Computed values

We ran r2SCAN meta-GGA on a Sn_Hf-N_i pair in m-HfO2 (charge +1, atom: N with 2 O at 1.46 to 1.52 Å and 2 Hf at 2.15 to 2.43 Å, part of the defect) and found that its ground-state partial charge on nitrogen from Bader analysis is -0.16 e.

When an O atom (of a hydroxyl; neighbours Zn at 1.96 Å (which has 4 O), Ga at 2.12 Å (5 O), In at 2.52 Å (6 O); H at 0.961 Å; 0.96 Å from the defect) at interstitial H (charge -1; as a hydroxyl; nearest metals Ga at 2.4 Å, Zn at 2.4 Å, Ga at 2.5 Å, Ga at 2.5 Å and In at 2.8 Å) in a-InGaZnO (In:Ga:Zn = 1:4:1) is calculated with HSE06 on r2SCAN geometries (remark: such values missed their lab check; a learned potential made the glass; metals trap two of the electrons, and in HSE06 such forms are almost never as stable as charge +1), the ¹⁷O quadrupole coupling constant (C_Q) is -6.53 MHz and the ηQ is 0.85.

We ran LC-ωPBE-D3(BJ)/SMD//B3LYP-D4 on the aqueous oxidation of the Si-Si bond of SiH-Si under the dimer of a nine-atom cage cut from Si(100) and capped with H (a cluster model of silicon) by peracetic acid (stepwise oxidative pathway, 1 M etchant, 3 added explicit waters) (remark: this method missed its lab check) and found that its ΔGRC relative to isolated reactants (T = 25 °C) is 18.2 kJ/mol, its G(intermediate) − G(separated reactants) with the bond still intact at 25 °C is 90.6 kJ/mol, its relative Gibbs energy of TS2 at 25 °C (forming Si–O, breaking Si–Si and O–O, separated reactants = 0) is 128.9 kJ/mol and its Gibbs free energy of the product complex relative to the separated reactants at 25 °C is -450.0 kJ/mol.

When an O vacancy with added Cl near the interface of HfO2/SiO2 on Si(001) (0.1 Å into the amorphous SiO2 from interface 1, the upper (001) face of Si against SiO2) is calculated with HSE06 hybrid DFT (remark: one site in one model; the passivant doesn't stay bonded at the defect; its rebonding leaves an atom further out short of a bond; not checked against measurements), the binding energy of Cl relative to a free Cl atom (positive if bound), charge state 0 before and after binding is 1.81 eV.

When the band of the scissor of SiH2 bonded to N and O (one mode per cell) at the reacting site before the step O-H* + O-SiH2(NHtBu)* → (O)2SiH2* + tBuNH2 (earlier: SiH2(NHtBu)2 binds at O-H and loses NHtBu as tBuNH2) on a-InGaZnO4 surface at a coverage of 6.9 OH/nm² (cell covering 1.2 square nanometres) is calculated with DFT (PBEsol) (remark: not checked against measurements; one small patch, and a learned potential made the glass), the IR band intensity per simulation cell (electric field along the surface normal) is 0.8 km/mol.

We ran optB88-vdW on rev-vdW-DF2 geometries on an ordered monolayer of the phosphonic acid C18H39O3P (R-PO(OH)2 → RPO3* + H2, R = octadecyl) on clean Ta(110) (1-molecule cell, 4.35 molecules/nm²) (remark: this kind of calculation missed its lab check; such changes were mostly too negative; noisy by about 0.05 eV) and found that its work function change upon coating is -2.08 eV.

When the binding of C6H4O2²⁻ to [Sc(H2O)7]³⁺ in water to give [Sc(C6H4O2)(H2O)4]⁺ and 3 H2O (ligand, in any protonation state: catecholate) is calculated with ωB97M-V/SMD//B3LYP-D4 with 12 explicit outer waters plus a DLPNO-CCSD(T) correction found without them (remark: the same calculation in ωB97M-V/SMD missed its lab check; the method's mean absolute error on like measurements is 2.3 log units), the log₁₀ K_bind (25 °C) is 21.9.

We ran harmonic transition-state theory on RPBE//rev-vdW-DF2 on (CH3)3CNH2* → CH3C(CH2)(CH3)NH2* + H* on Ru(0001) at an hfac precoverage of 1.3 nm⁻² (1.59 nm² cell, hfac: hexafluoroacetylacetonate) (remark: may be too fast, as any rise to the separated fragments isn't counted) and found that its log10 k_fwd (s⁻¹) at 200 °C is 6.8, its log10 k_fwd (s⁻¹) at 300 °C is 7.8 and its log10 k_fwd (s⁻¹) at 400 °C is 8.6.